tetragonal K₂LiScSb₂ (P4̄m2) by DFT (r2SCAN) -> magnetic moment per atom 0.00 Bohr magnetons per atom
rhombohedral LiRh₃NbO₈ (R3̄m) by DFT (r2SCAN) (remark: the magnetic order is undecided) -> magnetic moment per atom 0.08 Bohr magnetons per atom